Calculations on C14H8CuF4O5 (space group P-1, No. 2) with r²SCAN+rVV10 yield a nearest-neighbour H–O distance of 0.97 Å, a nearest-neighbour H–C distance of 1.08 Å, a nearest-neighbour C–O distance of 1.25 Å, a nearest-neighbour C–F distance of 1.34 Å, a shortest C–C distance of 1.38 Å and a nearest-neighbour Cu–O distance of 1.96 Å. Calculations on La2Ir4SbAs3 (space group P-4m2) with DFT (r2SCAN) yield a nearest-neighbour Ir–As distance of 2.43 Å, a nearest-neighbour Ir–Sb distance of 2.57 Å and a nearest-neighbour La–As distance of 3.25 Å. Calculations on LaCo9Si4 (space group I4/mcm, No. 140) with DFT (r2SCAN) yield a shortest Co–Co distance of 2.28 Å, a nearest-neighbour Co–Si distance of 2.32 Å and a nearest-neighbour La–Co distance of 3.15 Å. With r²SCAN+rVV10, we obtain for Sb3PoBr7 (space group Cm, No. 8) a nearest-neighbour Sb–Br distance of 2.68 Å and a nearest-neighbour Sb–Po distance of 2.98 Å. Calculations on In3CrO6 (space group P21/c, No. 14) with r²SCAN+U yield a nearest-neighbour Cr–O distance of 1.96 Å and a nearest-neighbour In–O distance of 2.11 Å. With DFT (r2SCAN), we obtain for Ba2AuIn3Ga4 (space group P-4m2, No. 115) a nearest-neighbour Au–Ga distance of 2.75 Å, a nearest-neighbour In–Ga distance of 2.75 Å and a nearest-neighbour Ba–In distance of 3.61 Å. With DFT (r2SCAN), we obtain for LiSrCeS3 (space group Pnma) a nearest-neighbour Li–S distance of 2.35 Å, a nearest-neighbour Ce–S distance of 2.88 Å and a nearest-neighbour Sr–S distance of 3.02 Å. Calculations on ScCoGa2 (space group Pnma) with DFT (r2SCAN) yield a nearest-neighbour Co–Ga distance of 2.39 Å and a nearest-neighbour Sc–Co distance of 2.68 Å. With r²SCAN+rVV10, we obtain for C14H14CdN2O5 (space group P-1, No. 2) a nearest-neighbour H–O distance of 0.98 Å, a nearest-neighbour H–C distance of 1.08 Å, a nearest-neighbour C–O distance of 1.25 Å, a nearest-neighbour N–C distance of 1.33 Å, a shortest C–C distance of 1.39 Å and a nearest-neighbour Cd–O distance of 2.28 Å. With DFT (r2SCAN), we obtain for Y4PdSn8 (space group Pmm2) a nearest-neighbour Pd–Sn distance of 2.56 Å, a shortest Sn–Sn distance of 2.89 Å and a nearest-neighbour Y–Sn distance of 3.15 Å. Calculations on CsPb2GaF8 (space group P-1, No. 2) with DFT (r2SCAN) yield a nearest-neighbour Ga–F distance of 1.88 Å, a nearest-neighbour Pb–F distance of 2.28 Å and a nearest-neighbour Cs–F distance of 3.00 Å. With r²SCAN+U, we obtain for La2NiMnO6 (space group Fm-3m) a nearest-neighbour Mn–O distance of 1.88 Å, a nearest-neighbour Ni–O distance of 1.98 Å and a nearest-neighbour La–O distance of 2.73 Å. Calculations on Pd3Pt12Zn (space group P4/mmm, No. 123) with DFT (r2SCAN) yield a shortest Pt–Pt distance of 2.74 Å, a nearest-neighbour Pt–Zn distance of 2.74 Å and a nearest-neighbour Pd–Pt distance of 2.77 Å. Calculations on PdPtSb6 (space group C2/m, No. 12) with r²SCAN+rVV10 yield a nearest-neighbour Pd–Sb distance of 2.69 Å and a nearest-neighbour Pt–Sb distance of 2.69 Å. With r²SCAN+rVV10, we obtain for Ba2PtP3 (space group P21/c) a shortest P–P distance of 2.17 Å, a nearest-neighbour Pt–P distance of 2.31 Å and a nearest-neighbour Ba–P distance of 3.28 Å. With r²SCAN+U, we obtain for Na2TlPuI6 (space group R3, No. 146) a nearest-neighbour Pu–I distance of 3.12 Å, a nearest-neighbour Na–I distance of 3.19 Å and a nearest-neighbour Tl–I distance of 3.42 Å.